First-principles data

bismuth volume diffusion in crystalline fcc copper by PBEsol (remark: the same calculation in r2SCAN missed its lab check) => relative stability of substitutional Bi (energy above the lowest-energy Bi state there) 0.00 eV, energy of the Bi_Cu–v_Cu pair above the most favourable Bi configuration there 0.64 eV